Computed values

Formula  Symmetry  Case  Functional  Remark  Density of states within about 0.4 eV of the Fermi energy [states/eV per atom]
bilayer iridate Sr3Ir2O7  Ccce, #68  +1% uniaxial strain along [100]  PBEsol  doubtful  0.514
ordered W0.25Mo0.75N  P-6m2, #187  -  LDA  -  0.390